DFT results

Calculations on Ba6 S4 Se1 (#12) with DFT-r2SCAN yield a mean nearest-neighbour (NN) distance of sulfur for a coordination number of 6 of 3.219 Å and a mean nearest-neighbour (NN) distance of selenium for a coordination number of 6 of 3.282 Å.
Calculations on Pb8 S1 Se5 (#12) with DFT-PBEsol yield a mean nearest-neighbour (NN) distance of sulfur for a coordination number of 6 of 2.941 Å and a mean nearest-neighbour (NN) distance of selenium for a coordination number of 6 of 3.019 Å.
Calculations on Ba1 S3 Sr2 (#15) with DFT-HSE06 yield a mean nearest-neighbour (NN) distance of sulfur for a coordination number of 6 of 3.084 Å.
With DFT-r2SCAN, we obtain for La4 P1 Pd1 S1 Se1 (#10) a mean nearest-neighbour (NN) distance of sulfur for a coordination number of 6 of 2.998 Å and a mean nearest-neighbour (NN) distance of selenium for a coordination number of 6 of 3.086 Å.